Computed values

Q: What does r²SCAN+U shifted to the HSE06 gap give for the magnesium cobalt chromium oxide Mg30CoCrO32 (P4/mmm)?
A: The n_⊥c (λ = 589 nm) is 1.76 and the index of refraction along c at a wavelength of 589 nm is 1.88.

Task: estimate the r²SCAN+rVV10 shifted to the HSE06 gap result for RhClF8 (P-1).
Answer: n (λ = 589 nm, E at 15° to b) 1.75, refractive index at 589 nm in a direction 24° from the a axis 1.92 and n (λ = 589 nm, E at 9° to c) 2.02

Task: estimate the r²SCAN shifted to the HSE06 gap result for the barium calcium vanadium oxide Ba2CaV2O8 (R-3m).
Answer: n_⊥c (λ = 589 nm) 1.99 and index of refraction along c at a wavelength of 589 nm 2.03

Q: What does r²SCAN+rVV10 shifted to the HSE06 gap give for the rubidium neodymium holmium telluride Rb3Nd2HoTe6 (C2/m)?
A: The n(589 nm, E ⊥ ab) is 2.58, the b-axis refractive index at 589 nm is 2.89 and the refractive index n_a at 589 nm is 2.89.

Task: estimate the r²SCAN shifted to the HSE06 gap result for Cu(O2)F (Pmn21).
Answer: refractive index n_a at 589 nm 2.55, b-axis refractive index at 589 nm 3.25 and index of refraction along c at a wavelength of 589 nm 1.81

Task: estimate the r²SCAN shifted to the HSE06 gap result for ErTaO4 (C2/c).
Answer: refractive index at 589 nm in a direction 54° from the a axis 2.04, b-axis refractive index at 589 nm 2.04 and n (λ = 589 nm, E at 13° to c) 2.14

Task: estimate the r²SCAN shifted to the HSE06 gap result for Li8As2Po (Immm).
Answer: refractive index n_a at 589 nm 2.90, b-axis refractive index at 589 nm 3.07 and index of refraction along c at a wavelength of 589 nm 2.95

Task: estimate the r²SCAN+U shifted to the HSE06 gap result for BaLaNiNbO6 (P1).
Answer: n (λ = 589 nm, E at 25° to b) 2.21, refractive index at 589 nm in a direction 8° from the a axis 2.22 and n (λ = 589 nm, E at 29° to c) 2.24

Task: estimate the r²SCAN+rVV10 shifted to the HSE06 gap result for C9H13N3O (P-1).
Answer: refractive index at 589 nm in a direction 50° from the a axis 1.60, n (λ = 589 nm, E at 31° to b) 1.80 and refractive index at 589 nm in a direction 40° from the a axis 1.90

Q: What does r²SCAN shifted to the HSE06 gap give for calcium magnesium tungstate (Ca2MgWO6) (I4/m)?
A: The n_⊥c (λ = 589 nm) is 2.11 and the index of refraction along c at a wavelength of 589 nm is 2.12.

Task: estimate the r²SCAN shifted to the HSE06 gap result for the zirconium nickel indium antimonide Zr2Ni2InSb (Pm).
Answer: refractive index at 589 nm in a direction 13° from the a axis 4.39, b-axis refractive index at 589 nm 4.58 and n (λ = 589 nm, E at 32° to c) 4.56

Task: estimate the r²SCAN+rVV10 shifted to the HSE06 gap result for silicon(IV) sulfide (SiS2) (P21/c).
Answer: refractive index at 589 nm in a direction 21° from the a axis 2.13, b-axis refractive index at 589 nm 2.24 and n (λ = 589 nm, E at 32° to c) 2.24